First-principles data

Compound & Space group & Case & Theory & Remark & Result \\
\hline
perfect crystal of bcc Mo & - & pulled normal to (114) at 0 K with the lateral lattice held and no shear, in its smallest cell, which allows no slip & PBEsol & not checked against measurements & ideal tensile strength σ$_{max}$ (peak normal stress) 42.4 GPa \\
GaAs & F$\bar{4}$3m & ordered alloy formed by replacing 1 out of every 8 Ga atoms with Cd, neutral Ga$_{7}$CdAs$_{8}$ supercell, space group F$\bar{4}$3m, uniaxial tension along [111], all other stress components relaxed & HSE06 on r2SCAN geometries & not checked against measurements; a rough estimate, from a coarse k-mesh; earlier instabilities weren't tested & theoretical tensile strength (estimated at the strain of the r2SCAN stress peak) 11.6 GPa \\
AlN & P6$_{3}$mc & B4 structure, tensile axis ∥ [2$\bar{1}$$\bar{1}$0], uniaxial stress state & r²SCAN & this method missed its lab check & tensile σ$_{ideal}$ (first true-stress peak) 37.0 GPa; σ$_{ideal}$/E 0.105 \\
Si & Fd$\bar{3}$m & ordered alloy formed by replacing 1 out of every 8 Si atoms with As, neutral Si$_{7}$As supercell, space group P$\bar{4}$3m, uniaxial tension along [111], all other stress components relaxed & RPBE & not checked against measurements; earlier instabilities weren't tested & tensile σ$_{ideal}$ (first true-stress peak) 12.6 GPa; critical engineering strain ε$_{c}$ at peak tensile stress 20 %; relative change in theoretical tensile strength σ$_{th}$ vs. the pure host -31.3 % \\
interstitial B at the Σ9 (114)[1-10] symmetric tilt grain boundary in bcc W & - & one B atom per 0.21 nm² of boundary, pulled along its normal at 0 K with the lateral lattice held, 34-site bicrystal 4.5 Å across at its narrowest with boundaries 13 Å apart & RPBE & not checked against measurements; usually a few % past an instability & ideal tensile strength σ$_{max}$ (peak normal stress) 42.6 GPa \\